DFT results

Compound  Case  Method  Remark  ⁶⁷Zn quadrupolar coupling constant C_Q [MHz]
amorphous phase of InGaZnO$_{4}$ (3 K/ps quench)  Zn atom (bonded to 4 O; 3.96 Å from the defect) at an O vacancy holding one H (charge -1; as H on metal; the missing O was bonded to 2 In, 1 Ga and 1 Zn; nearest metals Zn at 1.7 Å, Ga at 1.7 Å, In at 2.0 Å, In at 2.3 Å and Zn at 3.2 Å)  HSE06 on r2SCAN geometries  such values missed their lab check; a learned potential made the glass; it may ionize in a larger cell; metals trap two of the electrons, and in HSE06 such forms are almost never as stable as charge +1  -21.6